near-interfacial V_O defect containing 2 added H atoms, a-HfO2 on a-InGa3Zn2O8, distance from interface 1 into the amorphous InGa3Zn2O8: 1.4 Å / hybrid DFT (HSE06) (remark: one site in one model; the passivant doesn't stay bonded at the defect; this method missed its lab check) / isotropic 69Ga hyperfine splitting constant of the atom bearing the most spin density, in the +3 charge state 2057.6 MHz